Computed values

crystal; space group; method; remark; InAlO3–InGaO3 mixing energy (R32 endmembers as reference) [meV/atom]
In2AlGaO6; R3; r2SCAN; doubtful: it includes the strain energy of another functional's geometry; -1.103